Computed values

Task: estimate the HSE06 hybrid DFT result for Be2ZnCd2SSe4 (Cm, #8).
Answer: energy of mixing from Be2Cd3SSe4 and Be2Zn3SSe4 in the Imm2 structure 6.065 meV/atom